An F atom (bonded to Nb) of intact adsorbed NbF5 on α-cristobalite SiO₂(101) surface with 4.9 single silanol groups per nm² (surface coverage 0.61 nm⁻²) was studied in r2SCAN on r2SCAN+rVV10 geometries, where its initial-state Bader charge of F (no core hole) equals -0.60 e, its F Bader charge (core-hole state, incl. hole charge) equals 0.07 e and its ΔN_Bader of the adsorbate (core-hole state minus ground state, overestimates charge transfer) equals 0.12.